DFT results

We ran r2SCANh on Mg4ZnO5 [R-3m, no. 166] ((0001)-plane biaxial strain: +0.8%) and found that its calculated band gap is 5.08 eV.
When TiNb [Fd-3m, no. 227] is calculated with r²SCAN, the elastic constant C44 is 14.77 GPa, the Poisson's ratio (Hill average) is 0.443, the longitudinal speed of sound in a polycrystal is 4.972 km/s, the transverse speed of sound in a polycrystal is 1.593 km/s and the elastic Debye temperature is 207.9 K. Experiment gives Ti0.5Nb0.5 (alloy, Im-3m) a Debye temperature of 236 K (calorimetric, low-temperature specific heat).
We ran DD-r2SCANH on Ba3Sc4O9 [R-3] and found that its calculated smallest direct gap is 6.270 eV.
When Li2AgAsS4 [I-42m] (+4.5% biaxial strain in the (100) plane, other dimensions held) is calculated with HSE, the calculated band gap is 2.50 eV.
We ran PET-OMAD-S (machine-learned potential) on HfRh2Pd [P4/mmm] and found that its shear modulus (Hill average) is 106.9 GPa, its Young's modulus (Hill average) is 276.0 GPa, its elastic constant C11 is 319.8 GPa, its elastic constant C12 is 165.4 GPa, its elastic constant C13 is 172.9 GPa and its elastic constant C33 is 314.6 GPa.
When Ti4As5 [I4/m, no. 87] is calculated with PET-OMat-S (machine-learned potential), the elastic constant C44 is 31.85 GPa, the Poisson's ratio (Hill average) is 0.269, the longitudinal speed of sound in a polycrystal is 5.254 km/s, the transverse speed of sound in a polycrystal is 2.952 km/s and the elastic Debye temperature is 369.5 K.
When wurtzite-derived Mg2SbN3 is calculated with r2SCAN+SOC (remark: doubtful: it includes the strain energy of another functional's geometry), the formation energy is -0.52 eV/atom.
We ran GGA-PBEsol on CdInAsS [R3m, no. 160] (uniaxial strain ε = +0.75% along [0001]) and found that its volume is 26.6 Å³/atom.